Simulation summary

bare α-quartz SiO2(0001), closed by siloxane bridges, band of the N-C stretch of CH2 bonded to C and N (mixed with the N-C stretch of CH3 bonded to N; skeletal bend at Hf bonded to three N and O; 3 modes per cell) at the reacting site after the step Hf(NEtMe)4 → Hf(NEtMe)3* + NEtMe*, slab model with a cell area of 1.4 nm²
functional: r²SCAN+rVV10
remark: such values missed their lab check in r2SCAN+rVV10; the product may have lower forms
ω_harm (intensity-weighted mean): 1185 cm⁻¹

Si substituting for one Ni atom at a depth of 1.7 Å in Ni/Si-terminated NiSi(111), b < a < c setting
functional: rev-vdW-DF2
remark: metastable, as the impurity lies lower away from the site
h_Si above the clean-surface top atomic plane: -1.44 Å
displacement Δr of Si from its nominal lattice site: 0.30 Å
Si-to-nearest-Si distance: 2.42 Å
shortest Si–Ni distance: 2.52 Å
q_Bader(Si): 0.04 e
maximum relaxation distance of any host atom: 0.45 Å

amorphous indium gallium zinc oxide with an atomic ratio of In:Ga:Zn = 5:1:6, O atom (bonded to 2 In and 2 Zn; 3.10 Å from the defect) at interstitial H (charge -1; as a hydroxyl; nearest metals Zn at 2.4 Å, Zn at 2.5 Å, In at 2.7 Å, Zn at 2.9 Å and Zn at 3.3 Å)
functional: r²SCAN
remark: not checked against measurements; a learned potential made the glass; it may ionize in a larger cell; metals trap two of the electrons, and in HSE06 such forms are almost never as stable as charge +1; without the cell's charged background, about 0.2 eV higher per unit of positive charge; with the core hole its sign may differ
ΔEB(O 1s, initial state) with respect to the pristine-film O average: -0.15 eV
initial-state oxygen 1s core-electron binding energy minus that of the same atom without the defect: 0.07 eV

reaction Co(acac)2(g) + 3 AlH(CH3)2(g) → CoAl(s) + 2 AlH2(CH3)(g) + 2 CH2CCHCCH(g) + 4 CO(g) + 17/2 H2(g), acac: acetylacetonate
functional: ωB97M(2) with measured sublimation enthalpies and rev-vdW-DF2's formation energy of the solid
remark: the same calculation in ωB97M-V missed its lab check
reaction enthalpy ΔH at T = 298 K: 12.93 eV

Cu5K2Te5 (Cmcm), relaxed using the r2SCAN functional, a the shortest axis and c the longest
functional: r²SCAN
remark: without dispersion, so weakly bound layers or chains may lie too far apart
mean Fermi velocity vF: 5.33 ×10⁵ m/s

NO adsorbed on Mo(110), with half a layer of O in threefold hollows (2×1), coverage 0.89 per nm², intact
functional: r²SCAN+rVV10
remark: a bond of the surface opens
adsorption-induced deformation energy of the surface: 0.78 eV
distortion energy of the adsorbate, E_dist,ads: 1.47 eV
interaction term of the adsorption energy, with adsorbate and surface in their deformed geometries: -5.31 eV
nonlocal vdW term of the adsorption energy: -0.22 eV
change in zero-point vibrational energy on adsorption: 0.06 eV
highest-frequency harmonic mode of the adsorbate: 1019 cm⁻¹

bare Ru(0001), full inhibitor layer of methoxytrimethylsilane (bound by SiMe3(OMe) → SiC4H11O* + ½ H2), 1.57 nm² cell, 2.5 molecules per nm²
functional: r²SCAN+rVV10
remark: a molecule has in effect broken
largest opening diameter after removal of the most weakly bound molecule: 5.7 Å
fraction of the surface shadowed by the molecules' van der Waals spheres: 0.92
largest opening diameter: 1.0 Å
mean z_top of the molecules above the surface: 5.0 Å

bare tungsten(110), reaction Ru(EtCp)2 → C14H17Ru* + H* (by C-H scission; Ru(EtCp)2 = bis(ethylcyclopentadienyl)ruthenium) at a full inhibitor layer of butylphosphonic acid (bound by BuPO3H2 → PC4H10O3* + ½ H2; 5.4 per nm²), less one molecule per cell,, 1.48 nm² periodic slab model
functional: r²SCAN+rVV10
remark: not checked against measurements; an unconfirmed saddle; the reference layer relaxed to a lower form
apparent activation energy relative to the separated reactants: 1.36 eV
reaction barrier from the adsorbed state: 1.94 eV
ΔE‡ shift of the TS level by the inhibitor (inhibited − uninhibited, best site on each): 5.39 eV